Computed values

| crystal | space group | case | theory | result |
|---|---|---|---|---|
| NiPd6Ag | P4/mmm | - | r²SCAN | net magnetic moment μ 0.3 μ_B/atom |
| YPoI | Pmmn | - | r²SCAN+rVV10 | average Bader charge of Y 1.86 e; average Bader charge of Po -1.18 e; average Bader charge of I -0.68 e |
| Ba(BF4)3 | No. 176 | - | r²SCAN | (ρλ)_max (worst transport axis) 385 ×10⁻¹⁶ Ω m²; transport spin polarization P_t -100 % |
| NiAuSb | No. 216 | - | r²SCAN | Fermi-level DOS including spin-orbit effects 0.53 per eV per atom |
| PbSe2 | No. 12 | - | r²SCAN+rVV10 | calculated density 6.74 g/cc |
| V12NiSn3 | No. 47 | 119Sn nuclear gamma resonance (NGR) spectrum | r²SCAN | average Mössbauer isomer shift (IS) referenced to CaSnO3 or SnO2 1.47 mm/s |
| Ca2La3Sb3O14 | No. 166 | - | r²SCAN | electron effective mass for density of states calculations 0.44 m₀; effective density of states for electrons at T = 300 K 7.4e+18 cm^-3; splitting between the lowest and second-lowest conduction bands 2.25 eV; hole mass 3.7 m₀; hole DOS effective mass 6.7 m₀; effective density of states at the valence band edge at 300 K 4.4e+20 cm^-3 |
| Ca2RuZnN | No. 123 | 99Ru nuclear gamma resonance (NGR) spectrum | r²SCAN | isomer shift (IS) at the Ru site relative to Ru metal -0.03 mm/s; quadrupole coupling eQV_zz at the Ru site -1.54 mm/s; ruthenium electric field gradient (V_zz) -19.9 ×10²¹ V/m²; electric field gradient asymmetry η at the ruthenium nucleus 0.00 |
| PrNiGe3 | No. 65 | - | r²SCAN | λ at the reflectance dip 410 nm; reflectance at the dip 46 % |
| Sc5Ru3 | No. 123 | - | r²SCAN | λ at the reflectance dip 500 nm; reflectance at the dip 39 % |
| Th2OsZn | No. 11 | - | r²SCAN | R at λ = 450 nm 55 %; R at λ = 550 nm 55 %; R at λ = 633 nm 58 %; R at λ = 650 nm 59 % |
| CaGaGe3 | No. 11 | - | r²SCAN | imaginary part of the dielectric constant due to interband transitions at 0.5 eV 4.6; imaginary part of the dielectric constant due to interband transitions at 0.75 eV 5.5; imaginary part of the dielectric constant due to interband transitions at 1 eV 9.5; imaginary part of the dielectric constant due to interband transitions at 1.25 eV 12; imaginary part of the dielectric constant due to interband transitions at 1.5 eV 15; imaginary part of the dielectric constant due to interband transitions at 2 eV 19 |
| half-Heusler ZrPtSn | - | - | r²SCAN | energy separation between the two highest valence bands 0.00 eV |
| Nb8Al | No. 69 | - | r²SCAN | imaginary part of the dielectric constant due to interband transitions at 3 eV 15; imaginary part of the dielectric constant due to interband transitions at 5 eV 14 |
| LuNiC2 | Amm2 | - | r²SCAN | ε_1 at 633 nm 8.8; imaginary part of the dielectric function at 633 nm 15 |
| ScMgZrCu | No. 99 | - | r²SCAN | average Bader charge of Sc 1.28 e; average Bader charge of Mg 1.26 e; average Bader charge of Zr -0.82 e; average Bader charge of Cu -1.72 e |